When FeGa4Al (space group I4/mcm) is calculated with r²SCAN, the elongation of the equilibrium shape is 1.07, the flatness of the equilibrium shape is 1, the share of the equilibrium shape on its main form of face is 21 %, the mean surface energy of the equilibrium shape is 1.04 J/m², the formation energy of a 5 nm particle is 0.079 eV per atom and the sphericity of the equilibrium shape is 0.97.

When Mg14AlSn (space group P-6m2) is calculated with r²SCAN, the elongation of the equilibrium shape is 1, the flatness of the equilibrium shape is 1.21, the share of the equilibrium shape on its main form of face is 44 %, the mean surface energy of the equilibrium shape is 0.62 J/m², the formation energy of a 5 nm particle is 0.100 eV per atom and the sphericity of the equilibrium shape is 0.92.